Computed values

DFT-r2SCAN run on Sr2RhO4 [Cmce] finished: energy of formation = -2.22 eV per atom